Simulation summary

When Rb3BiSc2Se6 (space group C2/m) is calculated with r2SCAN+rVV10, the field gradient Vzz (Bi) is -7.92 ×10²¹ V/m², the field gradient's asymmetry (Bi) is 0.09, the quadrupole coupling size (Bi) is 80.8 MHz, the highest NQR line (Bi) is 13.5 MHz, the field gradient Vzz (Sc) is 0.46 ×10²¹ V/m² and the field gradient's asymmetry (Sc) is 0.16.
When MnH₂Se₂O₈ (space group P2₁/c) is calculated with r2SCAN+U, the field gradient Vzz (Mn) is -1.37 ×10²¹ V/m², the field gradient's asymmetry (Mn) is 0.48, the quadrupole coupling size (Mn) is 10.9 MHz and the highest NQR line (Mn) is 3.14 MHz.